Crystal & System & Theory & Remark & Initial-state part of the C 1s shift (relative to C bonded to 3 H and N in gaseous IMe, after adding the adsorbate-free surface's work function) [eV] \\
\hline
H_fcc/Ru(0001) at θ_H = 1 & C atom (in C5H9N2, which has no bond to the surface; bonded to 3 H and N; one of 2 alike) of reacted 1,3-dimethylimidazol-2-ylidene (turned into C5H9N2 (with H from the slab, with no bond to the surface)), adsorbate coverage of 0.99 per nm² & r2SCAN ΔSCF on r2SCAN+rVV10 geometries & not checked against measurements; other products may be lower & 2.69 \\